Calculated properties

The etch step (*N)2SiF2 + HF(g) + H2O(g) → (*N)SiF3 + *NH + H2O(g) (HF breaking the Si-N back bond, with H2O as the proton's relay; once the site has reacted with 1 HF; the site also has a dative bond to *NH2) on (0001)-oriented β-Si$_{3}$N$_{4}$ covered by OH and NH species at respective areal densities of 6.0 and 6.0 per nm² (1.50 nm² slab model) was studied in HSE06-D3(BJ)//r²SCAN+rVV10 (remark: not checked against measurements; other bonds change too; the surface is metastable, as it has a lower form), where its reaction energy E$_{rxn}$ (separated reactants to separated products, best of the sites sampled) equals -1.58 eV.

Within LAK with a full core hole on r²SCAN geometries, the mean spectrum of 8 random O atoms in amorphous In-Zn oxide (In:Zn = 1:1) (defect-free, quenched sample 6, 1 eV broadening, energy scale calibrated to ZnO's measured peak) (remark: such values missed their lab check; a learned potential made the glass) is found to have a rising-edge energy at 0.25 Mb in the O K-edge absorption spectrum of 531.71 eV, an intensity-weighted mean energy of the O K-edge absorption (528–548 eV) of 538.34 eV and a position of the only O K-edge absorption peak of 533.9 eV.

A Zn atom (bonded to 4 O; 3.20 Å from the defect) at an O vacancy with one H 3.9 Å away (charge -1; as H on metal; the missing O was bonded to 1 In and 3 Zn; the metals nearest to the vacant site are In at 1.7 Å, Zn at 1.8 Å, In at 2.4 Å, In at 2.5 Å and Zn at 3.2 Å) in amorphous In-Zn-O with In:Zn = 1:2 was studied in LAK on r²SCAN geometries (remark: such values missed their lab check; a learned potential made the glass; it may ionize in a larger cell; metals trap two of the electrons, and in HSE06 such forms are almost never as stable as charge +1; includes a lasting rearrangement of the glass), where its QCC C_Q for Zn-67 equals -20.9 MHz.

Within dielectric-dependent range-separated hybrid r²SCAN, Se-substitutional Ta in freestanding ML 2H-WSe$_{2}$ is found to have a q$_{max}$ (stable charge states) of 1 e and a smallest stable q (signed) of -1 e.

O on a lattice site adjacent to B on a lattice site (O$_{C}$–B$_{C}$) in diamond (C) (charge -2, C1 symmetry, atom: the defect's B, with 1 O and 3 C as neighbours) was studied in PBEsol at r²SCAN's lattice, where its Einstein wavenumber ν̃_E in the stiffest direction with the remaining atoms held fixed equals 1009 cm⁻¹.

Within r²SCAN+rVV10, the reaction Ti-O + NH3 → Ti-NH2 + H-O of one molecule with one Ti-O bond in SrTiO$_{3}$ in non-crystalline form (at one 1.98 Å bond picked for a low transition state and for a low product, with the attacked Ti bonded to 5 O, and the leaving O to 3 Ti and 1 Sr at angles of 96°, 107° and 156° to the bond, at the transition state) (remark: a learned potential made the glass; other bonds change too; the attacked bond doesn't fully break) is found to have a Bader atomic charge Q of the attacked titanium centre of 2.21 e, a Bader charge q(O) of the leaving atom of -1.37 e, a Bader effective charge of the N atom originating from the molecule of -1.46 e and a Bader charge on the transferred H atom of 0.54 e.

Within binary-encounter-Bethe (BEB) theory on G0W0 levels//ωB97X-D3(BJ), gaseous BF(OH)2 (name: fluorodihydroxyborane) (remark: not checked against measurements) is found to have a total cross section for ionization by electron impact at 15 eV of 0.165 Å², a total cross section for ionization by electron impact at 20 eV of 1.13 Å², a total cross section for ionization by electron impact at 30 eV of 3.14 Å², a total cross section for ionization by electron impact at 50 eV of 5.27 Å², a total cross section for ionization by electron impact at 70 eV of 6.10 Å² and a total cross section for ionization by electron impact at 100 eV of 6.40 Å².

Within PBEsol on rescaled r²SCAN geometries, a self-supporting film (orientation (11$\bar{2}$0), thickness 0.21 nm) of hexagonal Al$_{3}$Ir (P6$_{3}$/mmc, hexagonal) (1 monolayer) (remark: this method missed its lab check on elements' work functions; partly reconstructed from the ideal cut) is found to have a work function Φ of 4.77 eV.

Within G0W0@ωB97X-D3(BJ)//ωB97X-D3(BJ), gaseous TaCl4(NiPr2) (name: tetrachloro(diisopropylamido)tantalum) (remark: not checked against measurements) is found to have an electron binding energy of occupied level 1, numbered downward from the highest with degenerate levels taken together of 9.5 eV, an electron binding energy of occupied level 2, numbered downward from the highest with degenerate levels taken together of 10.4 eV, an electron binding energy of occupied level 3, numbered downward from the highest with degenerate levels taken together of 11.0 eV, an electron binding energy of occupied level 4, numbered downward from the highest with degenerate levels taken together of 11.5 eV, an electron binding energy of occupied level 5, numbered downward from the highest with degenerate levels taken together of 11.8 eV and an electron binding energy of occupied level 6, numbered downward from the highest with degenerate levels taken together of 12.3 eV.

A Ga atom (neighbours O at 1.80, 1.87, 1.89 and 1.89 Å; nearest metal Zn at 2.96 Å; 3.85 Å from the defect) at interstitial H (charge +1; as a hydroxyl; nearest metals Zn at 2.4 Å, Zn at 2.5 Å, Ga at 2.6 Å, Zn at 2.7 Å and Ga at 3.4 Å) in amorphous Ga-Zn-O with Ga:Zn = 1:2 was studied in r²SCAN ΔSCF (remark: not checked against measurements; a learned potential made the glass; includes a lasting rearrangement of the glass; without the cell's charged background, about 0.2 eV higher per unit of positive charge), where its Ga 2p core-level binding energy shift relative to the Ga average in the defect-free film equals -0.03 eV.

Within r²SCAN ΔSCF on r²SCAN+rVV10 geometries, an Al atom (in C2H6Al; bonded to 2 C, and to O of the surface) of the adsorbed product of the step O-H* + AlMe3 → O-AlMe2* + CH4 on Si0.5Ge0.5(100), with OH on each dimer's Si and H on its Ge, on alternate sides of the row (coverage 0.82 per nm²) (remark: its lab check passed, but had no case like this; one random arrangement of the alloy; its calibration, in a metal, may not carry over; the product may have lower forms) is found to have an Al 2p3/2 BE (vs. E$_{vac}$ of the adsorbate-free surface, one-point calibration to experiment) of 78.61 eV.

Within rev-vdW-DF2, an ordered monolayer of the carboxylic acid C19H38O2 (R-COOH → RCOO* + H*, R = octadecyl, H* on a surface anion) on clean AlN(10$\bar{1}$0) (molecular coverage 4.32 nm⁻², 2 per periodic cell) (remark: not checked against measurements) is found to have a per-molecule reaction energy ΔE$_{r}$ (from the uncoated surface and gaseous reactant, ΔE$_{r}$ < 0 favorable) of -5.39 eV and a reaction energy per unit area relative to the uncoated surface and gas-phase molecules (negative = favorable) of -23.3 eV/nm².